DFT results

When Ga₅P₂AsSb₂ (Imm2, orthorhombic) is calculated with GGA-PBEsol, the cell volume per atom is 23.8 Å³ per atom. When a neutral selenium-site vacancy (V_Se) (site 3 of 5) in Hf₄SnSe₁₀ (C2/m, monoclinic) (30-atom supercell, referenced to the pure elements) is calculated with HSE06+D3(BJ) (remark: doubtful: it includes the strain energy of another functional's geometry), the defect formation enthalpy ΔHf is 3.43 eV. We ran LAK on Pb₃S₂Se (P2₁/m, monoclinic) (remark: doubtful) and found that its harmonic average of the effective mass of holes over crystal directions is 0.172 m_e. When Na₂LaYTeS₃ (Pm, monoclinic) is calculated with GGA-PBEsol, the cell volume per atom is 25.7 Å³ per atom. We ran LDA on a free-standing 2D crystal of In₂Ga₂S₃Se (Cm, monoclinic) (1 ML) and found that its ΔHf is -0.60 eV atom⁻¹. We ran GGA-PBEsol on MgAu₃Zn₄ (C2/m, monoclinic) (remark: without LO-TO splitting) and found that its highest-frequency Γ mode without LO–TO splitting is 280 cm⁻¹. When the (11-20) surface of Co2PdNi4 (R3m) (6.3 Å film) is calculated with GGA-PBEsol, the mean nearest-neighbor separation is 2.367 angstrom, the film thickness t from the outermost nuclear positions is 5.548 angstrom and the closest atom–atom distance is 2.294 angstrom. We ran LDA on K₂HF (R3̄m, rhombohedral) (remark: doubtful: it includes the strain energy of another functional's geometry) and found that its ΔHf is -1.54 eV atom⁻¹. We ran HSE03 on a (100)-oriented surface of In₄GaP₅ (I4̄, tetragonal) (film thickness 18.3 Å) and found that its electron affinity (EA) is 3.27 eV. When gold-site mercury (Hg_Au) (next to 2 Au, 3 In and 4 Sb) in Au₄In₃Sb (Pmm2, orthorhombic) (doped with 12.5% mercury) is calculated with WC (remark: doubtful), the density of electronic states g(E) within roughly 0.4 eV on either side of the Fermi level is 0.375 states/eV per atom. When a (001)-oriented surface of cryolite-type Na₃ScF₆ (film thickness 16.2 Å) is calculated with LDA, the electron affinity (EA) is 1.53 eV. When I substituting for Se (next to 3 Cd and 3 Pb) in Pb4CdSe2Te3 (Cm) (1 in 6) is calculated with GGA-PBEsol, the calculated widest gap in the density of states around EF is 0.519 eV and the calculated electronic gap between occupied and empty levels is 0.000 eV.